Calculated properties

We ran RPBE//r2SCAN+rVV10 on the reaction H2O(g) → O(surface) + H2(g) on initially bare Nb(110), after adsorbing 1.1 O per nm² (0.92 nm² cell) (remark: r2SCAN+rVV10 missed its lab check) and found that its avg. reaction energy, zero to current coverage is -2.06 eV.

We ran rev-vdW-DF2 on the reaction TaH2(NH3)Cp2* → TaH2Cp2* + NH3* on N-terminated ε-TaN(10-11) and found that its Ta-N bond length in the transition state (breaking bond) is 3.80 Å, its absolute value of the transition-state imaginary frequency, frozen slab is 65 1/cm, its net QTAIM charge on the adsorbate in the transition state is -0.77 e and its ZPE correction to the forward barrier is -0.11 eV.

When an interstitial Co in organosilicate glass (SiCOH), CH3/Si = 1/3 (charge 0, mean over cells' lowest sites) is calculated with r2SCAN+rVV10 on r2SCAN geometries (remark: not checked against measurements; the glass is a bond-switching model), the solution energy referenced to bulk Co is 3.54 eV and the solution energy referenced to the isolated Co atom is -1.35 eV.

We ran r2SCAN meta-GGA on a defect pair of a carbon antisite on the silicon site and a titanium substitutional on silicon (C<sub>Si</sub>–Ti<sub>Si</sub>) in 4H-silicon carbide in No. 186 (4H polytype, charge -1, C1 symmetry, local vibrational mode: the 5th highest of 5, in a phonon gap) (remark: its lab check passed, but had no case like this) and found that its change in harmonic wavenumber when the defect's carbon-12 atom is replaced by carbon-13 is -3.0 1/cm.

When the reaction O-H* + ZnEt2 → O-ZnEt* + C2H6 (first ligand exchange) on hydroxylated monoclinic ZrO<sub>2</sub>(-111), with 4.5 bridging OH per nm² (1.33 nm² cell) is calculated with transition-state theory on HSE06-D3(BJ)//r2SCAN+rVV10 (remark: r2SCAN+rVV10 missed its lab check on barriers; a higher saddle may lie on the way; a lower path may exist), the log10(k/s⁻¹) from the adsorbed state at 100 °C is -2.1, the log10(k/s⁻¹) from the adsorbed state at 200 °C is 0.9, the log10(k/s⁻¹) from the adsorbed state at 300 °C is 2.9 and the log10(k/s⁻¹) from the adsorbed state at 400 °C is 4.3.

When a defect pair of a tin substitutional on germanium and a silicon monovacancy (Sn<sub>Ge</sub>–V<sub>Si</sub>) in zinc-blende SiGe (an ordered alloy, charge -1, spin 1/2, about Cs symmetry, nucleus: Ge with 3 Si at 2.39 to 2.45 Å and 1 Sn at 3.02 Å, with the most spin, mean of 2 alike) is calculated with r2SCAN on HSE06 geometries (remark: sensitive to the k-mesh; the isotropic part lacks core polarization), the ⁷³Ge Fermi contact hyperfine interaction is -78.9 MHz and the uniaxial part (A∥ − A<sub>iso</sub>)/2 of the Ge-73 hyperfine tensor is -8.62 MHz.

When an O atom (bonded to 1 Ga and 2 Zn; 3.28 Å from the defect) at an O vacancy holding two H (charge +2; as one H on metal and a hydroxyl; the missing O was bonded to 2 Ga and 1 Zn; nearest metals Zn at 1.7 Å, Ga at 1.8 Å, Ga at 3.0 Å, Ga at 3.1 Å and Ga at 3.6 Å) in amorphous Ga-Zn-O with Ga:Zn = 1:1 is calculated with r2SCAN meta-GGA (remark: not checked against measurements; a learned potential made the glass; includes a lasting rearrangement of the glass; without the cell's charged background, about 0.2 eV higher per unit of positive charge; with the core hole its sign may differ), the initial-state O 1s binding energy relative to the average for oxygen in the defect-free film is -0.81 eV and the O 1s binding energy shift without final-state effects, relative to the same atom in the absence of the defect is -0.07 eV.

When inward hopping of F at the Ti (0001) facet (1.9 F atoms/nm², from its most stable site on the surface to that up to 2.15 Å deep) is calculated with r2SCAN+rVV10 + harmonic transition-state theory on rescaled rev-vdW-DF2 geometries and vibrations (remark: not checked against measurements; magnetic, but relaxed without spin), the log10 k (k in s⁻¹) at 200 °C is -16.9, the log10 k (k in s⁻¹) at 300 °C is -11.7 and the log10 k (k in s⁻¹) at 400 °C is -8.1.

When the reaction O-Ni(iPr-amd)* + N2H4 → O-Ni(NHNH2)* + HiPr-amd (co-reactant's ligand exchange; following O-H* + Ni(iPr-amd)2 → O-Ni(iPr-amd)* + HiPr-amd; the grafted Ni is bonded to one O and one OH of the surface; iPr-amd = N,N'-diisopropylacetamidinato) on α-cristobalite SiO<sub>2</sub>(101) surface with a single-silanol density of 4.9 nm⁻² (1.63 nm² cell) is calculated with r2SCAN+rVV10 (remark: this method missed its lab check on barriers; a higher saddle may lie on the way; a spin crossing wasn't calculated; the path ends above the lowest product, and the step's own rise may be far lower; the reference surface isn't in its lowest form; the reference surface relaxed to a lower form; the surface rearranged as it relaxed), the overall activation energy, largest rise from any state to a later one, with desorption included is 2.69 eV.

We ran r2SCAN+rVV10 on rescaled rev-vdW-DF2 geometries on Ir in place of one Al atom 5.3 Å below the Al-terminated Al3Ta(110) surface (remark: the same calculation in rev-vdW-DF2 missed its lab check on pure metals) and found that its energy to replace one aluminum atom with iridium using the elemental solids as reservoirs is -0.07 eV.

When a defect pair of a hydrogen interstitial and an oxygen self-interstitial (H<sub>i</sub>–O<sub>i</sub>) in beta-gallium oxide (net spin 1 μB at charge +2 and 0 μB at charge +1) is calculated with DD-r2SCAN (remark: the pair isn't bound at some charges; the host also self-traps holes; such barriers missed their lab check, and real ones can be far lower), the classical barrier for hole capture at charge state +1 (configuration-coordinate diagram) is 0.00 eV and the activation barrier for capture of a hole at charge +1, Marcus model is 0.00 eV.

We ran B2GP-PLYP-D3(BJ)//ωB97X-D3(BJ) on the gas-phase ion-pair formation e⁻ + Ru(acac)2(cod) → Ru(acac)(cod)⁺ + acac⁻ + e⁻ (acac: acetylacetonato, cod: 1,5-cyclooctadiene) (remark: not checked against measurements) and found that its thermochemical onset at 0 K is 6.83 eV.

We ran r2SCAN+rVV10 on MoF6 adsorbed on bare GaAs(110) (coverage 0.74 per nm², intact) and found that its net Bader charge of the adsorbate is -0.70 e and its adsorption-induced vacuum level shift is 0.47 eV.

We ran r2SCAN meta-GGA on the recoil ejection of HfF from the surface of initially bare amorphous HfO2, then modified (O replaced by 2 F: 10.0 per nm²) (kick along the outward normal to the group HfF as a whole with ligands that it shared with its neighbours, which has 3 Hf-O, 2 Hf-F and 1 F-Hf bonds to the surface and whose Hf lies 3.39 Å below the highest atom, 1.19 nm² cell at 0 K) (remark: not checked against measurements; a learned potential made the glass) and found that its rigid separation energy of neutral HfF from the surface (no atoms relaxed) is 20.65 eV.

When a zirconium substitutional on aluminum (Zr<sub>Al</sub>) in Al<sub>3</sub>Ru<sub>2</sub> in No. 139 (the lowest of the inequivalent sites) is calculated with RPBE on r2SCAN geometries (remark: not checked against measurements), the heat of solution of zirconium (references: bulk Zr and bulk Al) is -0.11 eV.

When the reaction Ca-O + H2 → Ca-H + H-O of one molecule with one Ca-O bond in CaMgSi<sub>2</sub>O<sub>6</sub> in the amorphous state (at one 2.45 Å bond picked for a low product, with the attacked Ca bonded to 5 O, and the leaving O to 1 Si, 1 Mg and 1 Ca at angles of 98° and 137° to the bond) is calculated with r2SCAN on r2SCAN+rVV10 geometries (remark: the same calculation in r2SCAN+rVV10 missed its lab check on reaction energies; a learned potential made the glass; other bonds change too; the search is unsure in glasses with a metal), the energy change on reaction, starting from the free gas and the gas-free glass (negative when favoured) is 0.83 eV.

When titanium dioxide (TiO<sub>2</sub>) in No. 141 (anatase structure, in tension along [100], other stresses relaxed) is calculated with r2SCAN meta-GGA, the smallest Christoffel matrix eigenvalue ρv² over all directions at 2.5% tensile strain is 39.5 GPa.

When an O vacancy close to the interface of a HfO<sub>2</sub>/SiO<sub>2</sub> gate stack on Si<sub>0.75</sub>Ge<sub>0.25</sub>(001) biaxially strained to match Si (2.8 Å into the amorphous SiO2 from interface 1, the upper (001) face of Si0.75Ge0.25 against SiO2, at a site bonded to 2 Si, Fermi level at the VBM of Si0.75Ge0.25, against O2 molecules) is calculated with HSE06 hybrid DFT (remark: one site in one model; not checked against measurements), the defect formation energy in charge state 0 is 6.18 eV.

When the etch step *Zn + *OH + HI(g) → *Zn-I + H2O(g) (HI turning OH into H2O) on hydroxyl-covered wurtzite ZnO(0001) bearing 5.6 μ-OH per nm² (1.08 nm² cell) is calculated with RPBE//r2SCAN+rVV10 (remark: not checked against measurements; the polar slab has an unscreened field), the energy of the separated products relative to the separated reactants is -1.20 eV, the overall reaction energy at the best site identified (reactants and products both separated) is -1.46 eV and the energy change on forming the adsorbed products from the separated reactants is -1.79 eV.

When W on Hf's site near the interface of monoclinic HfO2(001) on amorphous SiO2 (1.1 Å into the monoclinic HfO2 from interface 2, at a site bonded to 7 O, Fermi level at the VBM of monoclinic HfO2, against bcc W and hcp Hf) is calculated with r2SCAN meta-GGA (remark: one site in one model; not checked against measurements), the defect formation energy in charge state +2 is 0.83 eV, the defect formation energy in charge state +1 is 3.31 eV, the defect formation energy in charge state 0 is 6.39 eV and the defect formation energy in charge state -1 is 10.80 eV.

When Ta on Hf's site next to a vacancy of O in HfZrO4 in Pc (an ordered alloy, in its lowest form at each charge) is calculated with HSE06 hybrid DFT (remark: not checked against measurements), the V<sub>rel</sub> (q = 0) is -3.9 Å^3.

When a single Ru atom adsorbed on a pseudomorphic Zn bilayer on Cu(100) is calculated with DFT (PBEsol) (remark: not checked against measurements; a lower site may have been missed; the adatom is metastable, as it's lower once it enters or rearranges the surface; it may sink or react before it hops; the adatom is partly embedded, or the surface buckles under it; the added element's arrangement is assumed), the surface exchange barrier is 0.091 eV.

We ran r2SCAN+rVV10 on an F atom (bonded to Ta; F-Ta 1.88 Å) of intact adsorbed TaF5 on (2×2) phase of fcc-site O on Ir(111) at 1/4 ML coverage (coverage 0.98 per nm²) (remark: a bond of the surface opens) and found that its vertical offset Δz from the highest non-H atom of the pre-adsorption surface is 2.9 Å.

When amorphous-phase Ni<sub>54</sub>Al<sub>36</sub>O<sub>10</sub> (melt-quenched) is calculated with r2SCAN on PBEsol geometries (remark: its elements have begun to separate, so it may depend on the cell's size; a learned potential made the glass), the approximate fraction of the projected DOS at the Fermi energy on Ni atoms is 95 %, the approximate fraction of the projected DOS at the Fermi energy on Al atoms is 4 % and the approximate fraction of the projected DOS at the Fermi energy on O atoms is 1 %.